Calculated properties

[r2SCAN] La2Pt6AlGe in C2/m: L* = 80, a* coordinate in CIELAB color space = 0.00, CIE 1976 b* coordinate = 3, CIELAB chroma C* = 3
[r2SCAN] SrAuIn in P-6m2: L* = 81, a* coordinate in CIELAB color space = 5, CIE 1976 b* coordinate = 3, CIELAB chroma C* = 6
[r2SCAN] La2Rh3ZnAs4 in P-4m2: L* = 71, a* coordinate in CIELAB color space = -2, CIE 1976 b* coordinate = 1, CIELAB chroma C* = 2
[r2SCAN+rVV10] Y6Ge3TeSe2 in C2/m: L* = 66, a* coordinate in CIELAB color space = 3, CIE 1976 b* coordinate = 2, CIELAB chroma C* = 4
[r2SCAN] HfNb2Ge2 in P4/mbm: L* = 77, a* coordinate in CIELAB color space = 1, CIE 1976 b* coordinate = 3, CIELAB chroma C* = 3
[r2SCAN] Re6RhPt in P-6m2: L* = 78, a* coordinate in CIELAB color space = 2, CIE 1976 b* coordinate = -5, CIELAB chroma C* = 5
[r2SCAN] Ca2ScHfP4 in P2/m: L* = 67, a* coordinate in CIELAB color space = -3, CIE 1976 b* coordinate = 4, CIELAB chroma C* = 5
[r2SCAN] Y6Ir5 in Immm: L* = 73, a* coordinate in CIELAB color space = 8, CIE 1976 b* coordinate = 9, CIELAB chroma C* = 12
[r2SCAN] YNiCu2 in R3m: L* = 82, a* coordinate in CIELAB color space = 4, CIE 1976 b* coordinate = 2, CIELAB chroma C* = 4
[r2SCAN] Tm6Zn23 in Fm-3m: L* = 82, a* coordinate in CIELAB color space = 0.00, CIE 1976 b* coordinate = 2, CIELAB chroma C* = 2
[r2SCAN] MgIn3Ga in P-1: L* = 94, a* coordinate in CIELAB color space = 0.00, CIE 1976 b* coordinate = 0.00, CIELAB chroma C* = 0.00
[r2SCAN] Au5Ga in P21/m: L* = 88, a* coordinate in CIELAB color space = -1, CIE 1976 b* coordinate = 13, CIELAB chroma C* = 13
[r2SCAN] Rh5IrPt2 in I4/mmm: L* = 92, a* coordinate in CIELAB color space = -1, CIE 1976 b* coordinate = 3, CIELAB chroma C* = 3
[r2SCAN] scandium monoxide in P63/mmc: L* = 76, a* coordinate in CIELAB color space = -1, CIE 1976 b* coordinate = 8, CIELAB chroma C* = 8
[r2SCAN] Pt2Cu2Au in Cmmm: L* = 85, a* coordinate in CIELAB color space = 0.00, CIE 1976 b* coordinate = 5, CIELAB chroma C* = 5
[r2SCAN] Y3Mg4Pd4 in Immm: L* = 84, a* coordinate in CIELAB color space = 1, CIE 1976 b* coordinate = 10, CIELAB chroma C* = 10
[r2SCAN] La5PdGa2 in Pbam: L* = 81, a* coordinate in CIELAB color space = -2, CIE 1976 b* coordinate = 4, CIELAB chroma C* = 4
[r2SCAN] MoPtSi in Pnma: L* = 78, a* coordinate in CIELAB color space = -1, CIE 1976 b* coordinate = 6, CIELAB chroma C* = 6
[r2SCAN] Sc2RhIr in P4/mmm: L* = 76, a* coordinate in CIELAB color space = 5, CIE 1976 b* coordinate = 24, CIELAB chroma C* = 24
[r2SCAN] Sc2MnZn3 in P63/mmc: L* = 79, a* coordinate in CIELAB color space = 2, CIE 1976 b* coordinate = 9, CIELAB chroma C* = 9
[r2SCAN] TiVRu2 in Fm-3m: L* = 84, a* coordinate in CIELAB color space = -3, CIE 1976 b* coordinate = 0.00, CIELAB chroma C* = 3
[r2SCAN] MgHfAgIn in P4mm: L* = 80, a* coordinate in CIELAB color space = 2, CIE 1976 b* coordinate = 0.00, CIELAB chroma C* = 2
[r2SCAN] MgAu12Al6 in R-3: L* = 86, a* coordinate in CIELAB color space = 1, CIE 1976 b* coordinate = 3, CIELAB chroma C* = 3
[r2SCAN] ScCu4Zn in F-43m: L* = 83, a* coordinate in CIELAB color space = -1, CIE 1976 b* coordinate = 7, CIELAB chroma C* = 7
[r2SCAN] Sc5HfZn4 in P4/mmm: L* = 74, a* coordinate in CIELAB color space = 0.00, CIE 1976 b* coordinate = 0.00, CIELAB chroma C* = 0.00
[r2SCAN+rVV10] SnBiSb in P3m1: L* = 97, a* coordinate in CIELAB color space = 0.00, CIE 1976 b* coordinate = 0.00, CIELAB chroma C* = 0.00
[r2SCAN] La2IrCu in P21/m: L* = 75, a* coordinate in CIELAB color space = 0.00, CIE 1976 b* coordinate = -1, CIELAB chroma C* = 1
[r2SCAN] Mg3Ag3Zn2Ga in P-62m: L* = 88, a* coordinate in CIELAB color space = -4, CIE 1976 b* coordinate = -3, CIELAB chroma C* = 4
[r2SCAN] Nb2RhAu2 in Immm: L* = 79, a* coordinate in CIELAB color space = 0.00, CIE 1976 b* coordinate = 0.00, CIELAB chroma C* = 0.00
[r2SCAN] In8Ga2Bi in C2/m: L* = 94, a* coordinate in CIELAB color space = 0.00, CIE 1976 b* coordinate = 0.00, CIELAB chroma C* = 0.00
[r2SCAN] YNiSi3 in Cmmm: L* = 77, a* coordinate in CIELAB color space = 0.00, CIE 1976 b* coordinate = 0.00, CIELAB chroma C* = 0.00
[r2SCAN] HfPdZn2 in F-43m: L* = 73, a* coordinate in CIELAB color space = 10, CIE 1976 b* coordinate = 8, CIELAB chroma C* = 13